Computed values

compound  space group  case  method  result
CuBC4N4  P-43m  -4.5% uniaxial strain along [001]  HSEsol  calculated smallest direct gap 4.951 eV; energy relative to the unstrained cell 1.412 meV/atom; uniaxial stress, positive in tension -0.609 GPa
MgHgSe2  P21/m  -  vdW-DF-cx  calculated smallest direct gap 0.481 eV
spinel cadmium aluminate  -  [110]–[001] shear strain: +3%  GW (G0W0@HSE06)  calculated smallest direct gap 5.194 eV
monoclinic bismuth indate (BiInO3)  Cm, #8  -  HSE  calculated smallest direct gap 4.622 eV
tetragonal AlB2N3  I-4m2, #119  at 4.5 gigapascals  GGA-PBEsol  calculated smallest direct gap 3.467 eV
MgAl2O4 spinel  Fd-3m  -  mTASK  calculated smallest direct gap 8.321 eV
trigonal MgBaO2  P3121, #152  -  r²SCAN  calculated smallest direct gap 3.880 eV
Sc2SbAsO6  R3m  +1.6% biaxial strain in the (10-10) plane, other dimensions held  HSE  calculated smallest direct gap 5.248 eV; energy relative to the unstrained cell 4.359 meV/atom; mean in-plane stress, positive in tension 2.876 GPa